Simulation summary

r²SCAN+rVV10 run on parallel bilayer of CdCl2 on ZrSe2 with its upper layer shifted 5/12 of the cell's long diagonal from AbC CaB stacking, heterostructure strained to a common lattice, labels start at the bottom plane, capital letters mark anions, AbC AbC stacking sits at 1/3 (remark: not checked against measurements) finished: ΔE relative to AbC AbC stacking = 9.01 meV per unit cell, vdW gap d_vdW (atomic plane to atomic plane) = 3.146 Å, potential step ΔV (upper minus lower vacuum) = 65.2 mV
r²SCAN run on N diffusion along the Σ = 5 symmetrical [001] tilt boundary on the (310) plane in body-centred cubic W (remark: this method missed its lab check) finished: segregation energy from the energetically most favorable site in bulk tungsten (negative if exothermic) = -2.39 eV
HISS + one-dimensional multiphonon theory with HSE06 coupling run on wurtzite GaN in P63mc, P on N's site next to a vacancy of N, net spin 1 μB at charge +2 and 0 μB at charge +1 (remark: one charge is never the lowest (negative U); such values missed their lab check badly, and real capture can be far faster) finished: hole capture cross section by direct multiphonon emission at room temperature for the defect in charge state +1 = 7.4e-17 cm²
r²SCAN run on amorphous Ga-Zn mixed oxide with a molar Ga-to-Zn ratio of 5:1, metal atom (of those within 4 Å) whose 1s level changes most at interstitial H (charge +1) (remark: such values missed their lab check; a learned potential made the glass; some sites include a lasting rearrangement of the glass) finished: ⁶⁷Zn NQCC magnitude abs(C_Q), averaged over the 3 sites where it is bonded to 5 O = 13.3 MHz, average magnitude of C_Q(⁷¹Ga) over 22 such Ga sites = 19.9 MHz, lowest absolute value of e²qQ/h (C_Q) for ⁷¹Ga among 22 such sites occupied by gallium = 10.0 MHz, maximum absolute ⁷¹Ga quadrupolar coupling constant C_Q among 22 sites where that atom is Ga = 32.8 MHz, standard deviation (1σ) of the magnitude of the ⁷¹Ga quadrupolar coupling constant C_Q over 22 sites where that atom is Ga = 6.4 MHz, mean abs. C_Q(⁷¹Ga), 16 GaO_4 sites = 21.2 MHz
PBEsol on r²SCAN+rVV10 geometries run on freestanding corundum-type Al2O3 (α phase, R-3c) nanosheet with (0001) faces and a thickness of 7 cation layers, Miller indices for a 4.8 × 4.8 × 13.0 Å cell, 2×2 supercell, unpassivated, 2 Ca_Al + 1 V_O per 78 Å² cell, dopants in the subsurface cation layer (remark: not checked against measurements) finished: solution energy (taking up rock-salt CaO and giving off corundum) = 1.380 eV per Ca, change in the vacuum level difference across the slab relative to the undoped slab (surface closer to the dopants minus surface farther away) = -0.26 eV
PBEsol on r²SCAN geometries run on amorphous La2O3 with one added Ge atom, lowest-energy site per supercell, averaged over supercells (remark: not checked against measurements; a learned potential made the glass; this method may prefer other sites) finished: (4+/2+) charge transition level above the VBM = 1.35 eV
r²SCAN+rVV10 run on clean GaSb(110) surface, reaction P (adatom) + Sb (top layer) → P (top layer) + Sb (adatom) (incorporation of an adatom), A = 1.58 nm² per surface cell (remark: includes a rearrangement of the surface) finished: Bader charge of P in the topmost layer = -0.80 e
r²SCAN+rVV10 run on bare molybdenum (110) substrate, gain peak (mostly the antisymmetric stretch of H bonded to B and Mo) in the infrared difference spectrum (after less before, reacting groups only, field normal to the surface, 20 cm-1 line width) of the step BH3 → BH2* + H*, in-plane cell area of 1.1 nm² (remark: such values missed their lab check in r2SCAN+rVV10; the product may have lower forms) finished: harmonic vibrational wavenumber ν̃ = 1077 cm⁻¹
PBEsol on HSE06 geometries run on hafnon (HfSiO4), F-N pair (F_O–N_O), q = +1, S = 1/2, approximate Cs symmetry finished: total net spin on fluorine atoms = 0.00 electrons, total net spin on hafnium atoms = -0.01 electrons, total net spin on nitrogen atoms = 0.79 electrons, total net spin on oxygen atoms = 0.21 electrons, total net spin on silicon atoms = 0.01 electrons
rev-vdW-DF2 run on bare RuAl(110), ordered monolayer of the thiol C2H6S (R-SH → RS* + ½ H2, R = ethyl), 3.99 molecules per nm², 1 per cell (remark: not checked against measurements; r2SCAN+rVV10's magnetism here may be an artefact) finished: monolayer formation energy per molecule from the uncoated substrate and the vapor (negative values favorable) = -2.26 eV, areal reaction energy ΔE/A (uncoated surface and gas as reference, ΔE < 0 favorable) = -9.0 eV/nm², WF of the uncoated surface = 4.95 eV
r²SCAN with semicore states run on amorphous In-Ga mixed oxide with a molar In-to-Ga ratio of 1:5, O atom (bonded to 1 In and 2 Ga at 1.83 to 2.13 Å), non-defective cell, melt-quench realization 7 (remark: such values missed their lab check; a learned potential made the glass; the sign means little, as η is near 1) finished: oxygen-17 quadrupolar coupling C_Q = -4.00 MHz
r²SCAN+rVV10 run on low-cristobalite SiO2(101) (single-silanol coverage: 4.9 nm⁻²), band of the O-H stretch of weakly hydrogen-bonded OH bonded to Si (the highest in wavenumber of 3 such; one mode per cell) at the reacting site after the step Hf-O-H* + TiCl4 → Hf-O-TiCl3* + HCl (earlier: HfCl4 binds at O-H and loses Cl as HCl, then H2O replaces the grafted group's Cl with OH, releasing HCl (three times)), in-plane cell area of 1.6 nm² (remark: such values missed their lab check in r2SCAN+rVV10; the product may have lower forms; rough for a hydrogen-bonded group) finished: ν_anh (Morse estimate) = 3589 cm⁻¹